Simulation summary

1. Ca₄H₆BrCl (C2/m): sX-LDA (remark: doubtful: it includes the strain energy of another functional's geometry) energy of mixing from Ca2H3Br and Ca2H3Cl in the P-3m1 structure 2.988 meV/atom